According to QSGW, NaLaO2 (space group I41/amd) has a calculated bandgap of 6.11 eV.
According to DFT (PBEsol), In2Zr2Se3S3 (space group Pm) (+3% biaxial strain in the (001) plane) has a calculated bandgap of 0.00 eV.
At the DFT (PBEsol) level, MoRh2 intermetallic (space group No. 139) shows a calculated bandgap of 0.00 eV. In experiments on MoRh2 (ε, hexagonal, P63/mmc), the band gap is 0 eV (a metal, no gap).
According to BEEF-vdW, CuTlO2 (copper thallium oxide) (space group No. 115) has a calculated bandgap of 0.00 eV.
At the AM05 level, K2ZnSnSe4 (space group I-42m) (on the lattice of Tl2ZnSnSe4) shows a calculated bandgap of 1.73 eV.
At the HSE06 hybrid DFT level, Ca2Au3P (calcium gold phosphide) (space group No. 166) shows a calculated bandgap of 0.00 eV.
At the HSE06 hybrid DFT level, CoPt2AgAl4 intermetallic (space group No. 47) (remark: doubtful: it relaxed to a cell whose proportions differ from the given one's by over 8%) shows a calculated bandgap of 0.00 eV.
At the LDA (VWN) level, Pt4Cu3Al (space group I4/mmm) shows a calculated bandgap of 0.00 eV.
At the vdW-DF2 level, C1 Ge1 La1 Si1 W2 (space group No. 99) (in the unit cell of LaCr2SiGeC) shows a calculated bandgap of 0.00 eV.
According to SOGGA, As1 Ge2 Mg2 P3 (space group No. 5) has a calculated bandgap of 1.23 eV.
According to HSE06 hybrid DFT, PdCo3SiGe3 (space group Cm) (-0.8% biaxial strain in the (100) plane) has a calculated bandgap of 0.00 eV.
According to PBE0, CsKSb3 (cesium potassium antimonide) (space group No. 69) (remark: doubtful) has a calculated bandgap of 0.87 eV.